We ran r2SCAN on As substituting for Si at the coincidence interface of Si-terminated NiSi2(111) with N-terminated TiN(111) (substituting for Si 2.0 Å from the interface plane, one solute atom per 0.88 nm², matched at 7:12 surface cells, rotated by 10.9°, TiN strained by -2.8% and -2.8%) (remark: not checked against measurements; an idealized interface, with no sites tried inside the TiN) and found that its segregation energy E_seg (zero: solute substituting in bulk NiSi2, negative: bound) is -0.39 eV.